Computed values

Within r2SCAN-L, Hf₂RuPdP₂ [No. 40] is found to have a harmonic mean of the directional hole effective masses of 0.424 m_e.
Ir₃Se₂Te₄ [No. 12] (+1.5% uniaxial strain along [100]) was studied in r²SCAN, where its V/N equals 22.7 Å³/atom.
CuCdHgGaS₄ [No. 82] (on the lattice of CuCdHgGaSe4) was studied in HSE, where its calculated band gap equals 1.04 eV.
Within HSE, γ-Y2Si2O7 [P21/c] (remark: doubtful: it includes the strain energy of another functional's geometry) is found to have a ΔE_f of -3.44 eV/atom.
TiRuAl2 [F-43m] (+1.5% biaxial strain in the (111) plane) was studied in r²SCAN, where its V/N equals 14.6 Å³/atom.
Sc2AlSi2 [Immm] was studied in MACE-MPA-0 (machine-learned potential), where its G_H equals 67.64 GPa, its Young's modulus E in the Hill approximation equals 165.2 GPa, its Poisson's ratio (Hill) equals 0.221, its v_L (polycrystal) equals 7.594 km s⁻¹, its v_t (polycrystal) equals 4.543 km s⁻¹ and its θ_D from elastic constants equals 576.0 K.
Within MS1, Sn₄B₂TeSe [No. 187] (on the lattice of Sn4C2TeSe) is found to have a density of states within about 0.2 eV of the Fermi energy of 0.322 states/eV per atom.
TiC [No. 187] (on the lattice of WC) was studied in GW (G0W0@PBE), where its density of states within about 0.2 eV of the Fermi energy equals 0.194 states/eV per atom and its ⟨v_F⟩ equals 3.436 10⁵ m/s.
Pb₃Si₃N₈ [No. 174] (+0.8% biaxial strain in the (0001) plane) was studied in PBEsol0, where its calculated band gap equals 1.86 eV.
Within SOGGA11, MgIn2SiSn2 [Ibam] (on the lattice of MgIn2GaSn2) is found to have a density of states within about 0.4 eV of the Fermi energy of 0.393 states/eV per atom.
Within SevenNet-l3i5+D3(BJ) (machine-learned potential), Cd5Zn2Se2Te5 [R3m] is found to have a V/N of 31.1 Å³/atom.
Within LDA, CaZnAsI [No. 166] is found to have a harmonic mean of the directional hole effective masses of 0.282 m_e.
Within PET-OMat-S (machine-learned potential), MnV [No. 221] is found to have a G_H of 115.3 GPa, a Young's modulus E in the Hill approximation of 294.7 GPa, an elastic stiffness constant C11 of 441.1 GPa, an elastic stiffness constant C12 of 111.8 GPa, an elastic stiffness constant C44 of 90.50 GPa and a Poisson's ratio (Hill) of 0.278.
Within r²SCAN, VGeO4 [Pmmn] (remark: doubtful) is found to have an electron effective mass of 3.07 m_e.
Ga₂NP [No. 31] was studied in PET-OMAD-S (machine-learned potential), where its θ_D from elastic constants equals 453.5 K.
NdSb2O4Cl [P4/mmm] was studied in N12, where its V/N equals 15.8 Å³/atom.
Within LDA, Ag₄SiGeS₆ [No. 8] is found to have an electron effective mass of 0.18 m_e.
Pb₂ZrO₂Se₂ [No. 139] (+3% uniaxial strain along [110], other dimensions held) was studied in LDA, where its calculated band gap equals 1.12 eV.
Ba₃Fe₂GeO₉ [No. 164] (on the lattice of Ba3Fe2SnO9) was studied in HSE, where its net spin moment equals 0.54 μB/atom.
Ni₃Si [No. 221] was studied in GGA-PBEsol, where its V/N equals 10.4 Å³/atom.
Within GGA-PBEsol, Cs₂MnBr₄ [No. 139] (remark: not the ground state) is found to have a harmonic mean of the directional hole effective masses of 0.480 m_e, a G_H of 7.29 GPa, a Young's modulus E in the Hill approximation of 19.24 GPa, an elastic stiffness constant C11 of 33.68 GPa, an elastic stiffness constant C12 of 9.15 GPa and an elastic stiffness constant C13 of 10.43 GPa.
Within PBEsol+SOC, MoFeIrGe [F-43m] (remark: not the ground state) is found to have a density of states within about 0.2 eV of the Fermi energy of 1.133 states/eV per atom, a largest single-site spin moment (m_max) of 2.303 μB and a largest single-atom μ_orb (magnitude) of 0.068 μB.
Sr₄Te₃ [No. 166] (-2.4% uniaxial strain along [1-100]) was studied in MACE-MPA-0+D3(BJ) (machine-learned potential), where its V/N equals 39.7 Å³/atom.
Within HSE, RbCrTe₂O₈ [No. 147] (remark: doubtful) is found to have a harmonic mean of the directional hole effective masses of 6.178 m_e.
ZrTa₂Si₂ [No. 127] was studied in r2SCAN-L, where its ΔE_f equals -0.60 eV/atom.
HfPdCo [No. 107] was studied in PET-OMat-S (machine-learned potential), where its ΔE_f equals -0.40 eV/atom.
Within GGA-PBEsol, RuCo₃NiAg₃ [No. 1] (P1 order with 40% unlike pairs) is found to have a density of states within about 0.4 eV of the Fermi energy of 1.022 states/eV per atom, a near-E_F spin polarization of -47.09 % and a largest single-site spin moment (m_max) of 1.784 μB.
Within HSE, Nb2TaMo6 [C2/m] (-4.5% uniaxial strain along [100]) is found to have a calculated band gap of 0.00 eV.
Within LDA, MnGeCl4 [C2/m] is found to have a net spin moment of 0.83 μB/atom.
TaSi₅CGe₅ [No. 156] was studied in PET-OMat-S (machine-learned potential), where its V/N equals 20.1 Å³/atom.
Within r2SCANh, Cu₂CdTiSe₄ [No. 25] is found to have a calculated band gap of 1.03 eV.
Within r²SCAN, Ca₄RhIn₃ [No. 25] is found to have a density of states within about 0.2 eV of the Fermi energy of 0.479 states/eV per atom.